HSE06 gives a pair made of a Lu substitutional on Hf and a Ti substitutional on Hf in monoclinic HfO$_{2}$ (ground-state structure at each charge state q) (remark: not checked against measurements) a formation energy change ΔE$_{form}$ at the VBM for defect charge -1 and a -1.5% hydrostatic change in cell volume of 24 meV, a formation energy change ΔE$_{form}$ at the VBM for defect charge -1 and a +1.5% hydrostatic change in cell volume of -17 meV, a change in defect formation energy at -2% biaxial strain in the (001) plane for charge state -1, with the Fermi level at the VBM of 15 meV, a change in defect formation energy at +2% biaxial strain in the (001) plane for charge state -1, with the Fermi level at the VBM of -25 meV, a ΔE$_{f}$ (q = -1, E$_{F}$ = E$_{VBM}$) at -1% strain under uniaxial stress along [100] of 39 meV and a ΔE$_{f}$ (q = -1, E$_{F}$ = E$_{VBM}$) at +1% strain under uniaxial stress along [100] of -38 meV.